DFT results

[MACE-MPA-0 (machine-learned potential)] LaAlSe2 (Cm), at 3 GPa: volume = 24.2 Å³/atom
[GGA-PBEsol] HfSe₄Zn₂ (I4̄2m, tetragonal): volume = 25.2 Å³/atom
[r²SCAN] MgZrTe2 (P63/mmc), at 2 GPa (remark: doubtful: two programs disagree under PBEsol): mean electron effective mass = 0.62 m_e
[GGA-PBEsol] BaBiCuTe3 (Cmcm), on the lattice of BaYCuTe3: median energy of the optical transitions = 2.793 eV
[MS1] aluminum diboride (P6/mmm, hexagonal): volume = 8.7 Å³/atom
[HSE06+D3(BJ)] 1T-PtSe2 (P-3m1), +0.5% uniaxial strain along [11-20]: calculated band gap = 0.00 eV; vs expt.: PtSe2 (1T, P-3m1): band gap 0.62 eV (film, bilayer, scanning tunneling spectroscopy)
[r²SCAN] CoRu₅Sn₆ (C2/m, monoclinic): bulk modulus = 145 GPa
[SOGGA] ReV (R3̄m, rhombohedral): volume = 14.0 Å³/atom
[GGA-PBEsol] B2 AlRe, using the MnAl cell parameters: bulk modulus = 390 GPa
[GGA-PBEsol] Co₃Ni₃RuTi (Amm2, orthorhombic): formation energy = 0.01 eV/atom
[HSE] SiSn (P63mc): volume = 27.1 Å³/atom
[GGA-PBEsol] S₂Sc₃ (R3̄m, rhombohedral), under biaxial strain of -1.5% in the (101̄0) plane: volume = 18.6 Å³/atom
[r²SCAN] BaCo₂In₈Rh₄Sr (P2/m, monoclinic): formation energy = -0.31 eV/atom
[GGA-PBEsol] CoCu₃Ni (Cm, monoclinic), strained +1.8% in shear between [001] and [010]: net magnetic moment = 0.42 μB/atom
[BEEF-vdW] carbon dioxide-I: formation energy = -1.43 eV/atom
[r²SCAN] Pt₂RuSi₅Ti (P3m1, trigonal), under uniaxial strain of -0.75% in the [0001] direction: density of states within about 0.2 eV of the Fermi level = 0.331 states/eV per atom, energy relative to the unstrained cell = 0.544 meV/atom, uniaxial stress, positive in tension = -1.311 GPa
[HSE] Cu₂KNaS₂ (Cm, monoclinic): calculated band gap = 1.41 eV
[rigid-ion Morse (force field)] GeNiO₃ (R3̄, rhombohedral) (remark: without LO-TO splitting): highest zone-center phonon frequency = 869 cm-1
[HSE06+D3] C₂H₃AgClN (P2₁/m, monoclinic), P = 3 GPa: calculated band gap = 4.32 eV
[rMS-RPBEl] Cl₄H₂Sn₂ (P2₁/c, monoclinic) (remark: doubtful: it includes the strain energy of another functional's geometry): formation energy = -0.41 eV/atom
[WC] Pt₇W (Fm3̄m, cubic) (remark: doubtful): density of states within about 0.2 eV of the Fermi level = 1.329 states/eV per atom
[TPSS] Ba2CuH6 (I4/mmm): density of states within about 0.2 eV of the Fermi level = 0.156 states/eV per atom
[r2SCAN+D3(BJ)] C₁₂Cl₈N₄O₂ (C2/m, monoclinic): calculated smallest direct gap = 1.209 eV
[BLYP] MgSe₄Zn₃ (P4̄m2, tetragonal): formation energy = -0.98 eV/atom
[PET-OMat-S (machine-learned potential)] LaAgGe2Al (I-4m2): shear modulus (Hill average) = 25.31 GPa, Young's modulus (Hill average) = 68.25 GPa, elastic constant C11 = 126.5 GPa, elastic constant C12 = 48.86 GPa, elastic constant C13 = 57.36 GPa, elastic constant C33 = 98.31 GPa
[r²SCAN] Co₄HfIn₄Pt₄Zr₃ (P4̄3m, cubic), parallel spin configuration: net magnetic moment = 0.48 μB/atom
[r2SCAN+D3(BJ)] F₂O₆P₂V (P3̄, trigonal): calculated band gap = 0.00 eV
[r²SCAN] CrRh (Pmma, orthorhombic): calculated band gap = 0.00 eV
[HSE] Li2MnTeO6 (R3), spins up-up-down: largest spin moment on one atom = 2.926 μB, energy relative to the parallel start = 4.526 meV per Mn atom
[r2SCAN+rVV10] CdLa2MnO6 (R3), R3 order with 57% unlike pairs (remark: doubtful: it includes the strain energy of another functional's geometry): energy relative to the R-3 order = 73.26 meV/atom
[GGA-PBEsol] MoAu2 (Cmcm): volume = 16.3 Å³/atom
[LDA] Mg₃S₄Se₂Zn₃ (P3m1, trigonal), under uniaxial strain of -1% in the [11̄00] direction: calculated band gap = 1.93 eV